Calculated properties

[r2SCAN] CaPd5 (P6/mmm), (11-20)-oriented surface: surface energy γ = 1.42 J m-2